First-principles data

Task: estimate the DFT (r2SCAN) result for MgZn4S3Te2 in Imm2 (-1% uniaxial strain along [100]) (remark: without LO-TO splitting).
Answer: highest optical phonon frequency at Γ 357 cm⁻¹

Q: What does PET-OMat-S (machine-learned potential) give for BaSr2CdTe4 in Cmmm?
A: The softest optical mode frequency at q = 0 (negative if unstable) is 27.40 cm⁻¹.

Task: estimate the PET-OMAD-S (machine-learned potential) result for Pd2AlSn3 in Pn-3m, no. 224.
Answer: shear modulus (VRH average) 23.49 GPa, isotropic Young's modulus in the Voigt–Reuss–Hill (VRH) scheme 64.81 GPa, frequency of the highest optical mode at Γ in the computed cell 198.8 cm⁻¹, formation energy referenced to the Fm-3m phases of PdAl2 and PdSn2 23.27 meV/atom, Poisson's ratio νH in the Hill approximation 0.380 and vL (polycrystal) 3.911 km s⁻¹

Task: estimate the AM05 result for Cu2HgSiSeTe3 in Cm, no. 8 (-3.6% strain along [100], no Poisson relaxation).
Answer: ΔE vs. the undeformed cell 9.900 meV/atom and uniaxial tensile stress (negative in compression) -3.394 GPa

Task: estimate the DFT (r2SCAN) result for Cu3Sn in Pm-3m, no. 221.
Answer: electronic DOS in a window of about ±0.2 eV centered on the Fermi energy 0.279 states/eV per atom and average vF 11.03 10⁵ m/s

Task: estimate the hybrid DFT (HSE06) result for NbRu3Si4 in R3, no. 146 (remark: without LO-TO splitting).
Answer: highest optical phonon frequency at Γ 444 cm⁻¹

Task: estimate the PBEsol+SOC result for MnSi2 (manganese disilicide) in Fm-3m, no. 225.
Answer: theoretical electronic band gap 0.0 eV

Task: estimate the hybrid DFT (HSE06) result for HfAu2 in I4/mmm, no. 139.
Answer: mean atomic volume 18 Å3/atom

Task: estimate the DFT (r2SCAN) result for Cs2SnF6 (cesium hexafluorostannate) in P-3m1, no. 164 (remark: doubtful: two programs disagree under PBEsol).
Answer: average distance from the Sn site to its 6 nearest neighbors 1.979 Å

Q: What does SevenNet-l3i5 (machine-learned potential) give for Bi4S3O4 in Amm2, no. 38?
A: The shear modulus (VRH average) is 22.69 GPa, the isotropic Young's modulus in the Voigt–Reuss–Hill (VRH) scheme is 61.81 GPa, the Poisson's ratio νH in the Hill approximation is 0.362, the vL (polycrystal) is 3.625 km s⁻¹, the transverse elastic wave velocity in the polycrystal is 1.687 km s⁻¹ and the ΘD (elastic) is 212.5 K.

Q: What does DFT (r2SCAN) give for MgPb2Zn2Se5 in I-4m2, no. 119?
A: The heat of formation is -0.8 eV atom⁻¹.

Q: What does DFT (LDA) give for CsSnTe2S in P1?
A: The harmonic average of the effective mass of holes over crystal directions is 0.502 mₑ.

Task: estimate the DFT (LDA) result for NiAs-type niobium monosulfide in P63/mmc, no. 194 (+2% strain along [1-100], no Poisson relaxation).
Answer: electronic DOS in a window of about ±0.2 eV centered on the Fermi energy 0.640 states/eV per atom, average vF 5.225 10⁵ m/s, ΔE vs. the undeformed cell 5.438 meV/atom and uniaxial tensile stress (negative in compression) 5.528 GPa

Q: What does BEEF-vdW give for Mg2La2Pd in I4/mmm, no. 139 (remark: without LO-TO splitting)?
A: The highest optical phonon frequency at Γ is 216 cm⁻¹.

Q: What does DFT (r2SCAN) give for Hf2VMoGa2 in P-4m2, no. 115?
A: The mean atomic volume is 17 Å3/atom.

Q: What does DFT (PBEsol) give for Mg4PdSn in I422, no. 97?
A: The heat of formation is -0.3 eV atom⁻¹.

Q: What does DFT (r2SCAN) give for YSc3In2N6 in P2/m, no. 10?
A: The mean atomic volume is 12 Å3/atom.

Q: What does PET-OMAD-S (machine-learned potential) give for Zr4Ta4Ag3Au in I4mm, no. 107?
A: The transverse elastic wave velocity in the polycrystal is 1.997 km s⁻¹ and the ΘD (elastic) is 251.8 K.

Q: What does DFT (r2SCAN) give for TaNO in I41md, no. 109 ((001)-plane biaxial strain: +0.75%)?
A: The ε⊥ (normal to the (001) plane) is -1.041 %.

Q: What does SCAN+rVV10 give for Ir3NiSi2 in P-4m2, no. 115?
A: The electronic DOS in a window of about ±0.2 eV centered on the Fermi energy is 0.543 states/eV per atom.

Q: What does SevenNet-0 (machine-learned potential) give for ordered Ge0.5Si0.5O2 in I-4, no. 82?
A: The mean atomic volume is 16 Å3/atom.

Task: estimate the DFT (r2SCAN) result for BaGa in C2/m.
Answer: length of lattice vector a 7.712 Å, cell parameter along the b axis 4.442 Å, length of lattice vector c 9.476 Å, mass density 4.375 g/cc, average nearest-neighbor distance ⟨dNN⟩ 3.027 Å and average distance between Ba and its 6 nearest neighbours 3.500 Å

Task: estimate the r2SCAN+rVV10 result for AlSi2HS in P3m1, no. 156 (at the lattice parameters of GaSi2HS).
Answer: average nearest-neighbor distance ⟨dNN⟩ 2.000 Å and average distance from the Al site to its 4 nearest neighbors 2.373 Å

Task: estimate the MACE-MPA-0 (machine-learned potential) result for Sr2IrPtCN in F222, no. 22.
Answer: ΘD (elastic) 247.4 K

Task: estimate the DFT (LDA) result for YAuIn5 in P4/mmm.
Answer: theoretical electronic band gap 0.0 eV

Q: What does DFT (PBEsol) give for Ni7Ge in Fm-3m, no. 225 (ε_biax = +3.6% in the (001) plane, all other strains zero)?
A: The electronic DOS in a window of about ±0.2 eV centered on the Fermi energy is 1.384 states/eV per atom, the spin polarisation of the electronic states near the Fermi level is -65.21 %, the highest spin moment of any atom is 0.626 Bohr magnetons, the ΔE vs. the undeformed cell is 37.27 meV/atom and the average in-plane normal stress (+ tensile, − compressive) is 14.13 GPa.

Task: estimate the SCAN+rVV10 result for AgAl5 in P4/mmm, no. 123.
Answer: theoretical electronic band gap 0.0 eV

Task: estimate the DFT (r2SCAN) result for WIr2Ni in I4/mmm, no. 139 (remark: without LO-TO splitting).
Answer: highest optical phonon frequency at Γ 230 cm⁻¹

Task: estimate the hybrid DFT (HSE06) result for LaAs2O4I in P4/mmm, no. 123.
Answer: softest optical mode frequency at q = 0 (negative if unstable) -312.4 cm⁻¹

Q: What does DFT (r2SCAN) give for Hg6S5Se in P31m, no. 157 (remark: doubtful: two programs disagree under PBEsol)?
A: The mean atomic volume is 27 Å3/atom.

Task: estimate the DFT (LDA) result for MgVI4 in R-3m, no. 166 (uniaxially strained by +3.6% along [11-20]).
Answer: net spin moment 0.5 μ_B/atom

Task: estimate the r2SCAN0 result for K3RbBeP2 in R3m, no. 160.
Answer: theoretical minimum direct band gap 2.734 eV